DFT results

Ca6ZnAl (space group I4/mmm, no. 139) was studied in r2SCAN, where its calculated band gap equals 0.00 eV.